Computed values

At the DFT (r2SCAN) level, SrHf8C2N8 [P2/m] shows a net magnetic moment of 0.00 μB/atom. At the DFT (r2SCAN) level, trigonal Os₁₃Si₃Zr₈ [P3̄m1, #164] shows a shear modulus of 77 GPa and a Young's modulus of 209 GPa. At the DFT-PBEsol level, hexagonal C₄Hf₂TaW [P6₃/mmc, #194] shows a density of 14.19 g/cm³, an energy above competing phases of 21 meV/atom and a states at Fermi level of 0.23 per eV per atom. According to r2SCAN+rVV10, orthorhombic InMgO₅P [Pnma, #62] has a net magnetic moment of 0.00 μB/atom. At the hybrid DFT (HSE06) level, tetragonal CdGeIn₂N₄ [I4̄2m, #121] shows a calculated band gap of 1.16 eV. At the PBE0 level, monoclinic Ca₂₄Mg₇O₃₂Pd [C2/m, #12] shows a calculated band gap of 3.39 eV. At the DFT (r2SCAN) level, cubic Al₃₁CeN₃₂ [P4̄3m, #215] shows a calculated band gap of 0.62 eV. At the DFT-PBEsol level, the (2 1 1) surface plane of Cr3Si-type Mo₃Sn shows a surface energy of 2.47 J/m2. At the r2SCAN+U level, monoclinic AuCoMn₂O₆ [C2/m, #12] (remark: the magnetic order is undecided) shows a largest atomic moment of 2.66 μB, a magnetisation of 0.00 T and a lead of parallel spins over the best other order of 0.0 meV per magnetic atom. At the DD-RSH-CAM with spin-orbit coupling level, BaCuMgInSe4 [I-4] shows a calculated band gap of 2.23 eV. At the r2SCANh level, hexagonal NiS₈W₄ [P6₃mc, #186] shows a volume of 17.2 Å³/atom. At the DFT (r2SCAN) level, rhombohedral Cu₃Pt₂ [R3̄m, #166] shows a formation energy of -0.14 eV/atom. At the DFT (r2SCAN) level, MnPd15S16 [I-4] shows a density of 6.41 g/cm³, an energy above competing phases of 21 meV/atom and a cohesive energy of 3.99 eV/atom. At the DFT (r2SCAN) level, NaCl-type CaTe shows a shear modulus of 26 GPa and a Young's modulus of 65 GPa. According to hybrid DFT (HSE06), tetragonal Bi₂O₅V [I4mm, #107] has a calculated band gap of 2.52 eV. According to r2SCAN+U+rVV10, tetragonal Cu₂LuO₄ [I4₁/a, #88] has a density of 8.32 g/cm³ and an energy above competing phases of -43 meV/atom. At the DFT (r2SCAN) level, monoclinic La₅Nb₂O₁₂ [C2/m, #12] shows a volume of 15.6 Å³/atom. According to DFT (r2SCAN), rhombohedral Bi₂₄Pb₃S₄Te₂₄Th [R3m, #160] has a volume of 35.0 Å³/atom. At the r2SCAN with spin-orbit coupling, by independent particles and with the shift to HSE06's gap, at long wavelengths level, triclinic Al₅BiMg₃Te₉ [P1, #1] (gap: HSE06, wavelength: 589, thickness: 500) shows a long-wave refractive index by independent particles with spin-orbit coupling of 2.67 and a long-wave birefringence by independent particles with spin-orbit coupling of 0.021. At the DFT (r2SCAN) level, triclinic BaC₄K₃N₅O₃ [P1, #1] shows a hole self-trapping energy of 0.70 eV and a depth of the self-trapped hole's level of 1.53 eV. At the DFT (r2SCAN) level, the (001) surface of ZrSnSe [P4/nmm] shows a surface energy of 0.60 J/m2. At the DFT (r2SCAN) level, the (0001) surface plane of hexagonal BHf₂N [P6₃/mmc, #194] shows a surface energy of 2.62 J/m2. At the DFT (r2SCAN) level, cubic Bi₃Sr [Pm3̄m, #221] shows a volume of 32.2 Å³/atom. At the DFT (r2SCAN) level, CuV(PO4)2 [P21/m] shows a bulk modulus of 51 GPa. According to rev-vdW-DF2, the (0 0 1) surface plane of tetragonal MoTeTi [P4/nmm, #129] has a work function of 3.98 eV. According to hybrid DFT (HSE06), orthorhombic KO₄YZr [Pmc2₁, #26] has a calculated band gap of 5.50 eV. At the DFT (r2SCAN) level, tetragonal Al₂NTi₆ [I4/mmm, #139] shows a volume of 15.1 Å³/atom. At the DFT (r2SCAN) level, rhombohedral SbSn₄Te₂ [R3̄m, #166] shows a calculated band gap of 0.00 eV. According to hybrid DFT (HSE06), trigonal Ge₂I₆Zn [P3̄m1, #164] has a calculated least direct gap of 2.90 eV and a calculated band gap with spin-orbit coupling of 2.20 eV. According to DFT (r2SCAN), the (112̄0) surface plane of rhombohedral GaGe₃IrRu₃ [R3, #146] has a surface energy of 1.80 J/m2. According to DFT (r2SCAN), tetragonal CoFNdSi [P4/nmm, #129] (remark: 4f moments left out) has a net magnetic moment of 0.00 μB/atom. According to DFT (r2SCAN), the (101̄2) surface plane of trigonal CdMg₂Se₃ [P3̄m1, #164] has an ionization energy of 5.39 eV.